Computed values

Cs2SeI4 (No. 139) by GGA-PBEsol -> static dielectric constant 7.3